Computed values

## YMgAlSiO6 (space group Ibca)
DFT-r2SCAN results
density: 4.17 g/cm³
cohesive energy: 6.46 eV/atom